First-principles data

At the r2SCAN+rVV10 level, the fcc Pd (111)/tetragonal TiSb$_2$ (112) interface shows a work of separation (WoS) of 3.16 J m-2, a minimum distance across the interface d$_{min}$ of 2.53 Å and a contact potential difference (CPD) of 0.83 eV.
At the r2SCAN with hybrid band edges level, an a-Zr$_{0.6}$Nd$_{0.4}$O$_{1.8}$/GaN stack (remark: a learned potential made the glass; this method failed a lab check: barrier for electrons; 4f levels left out) shows an electron injection barrier of 1.493 eV.